Calculated properties

| crystal | symmetry | theory | calculated smallest direct gap [eV] |
|---|---|---|---|
| Ga2YBN4 | Cm | LDA | 1.611 |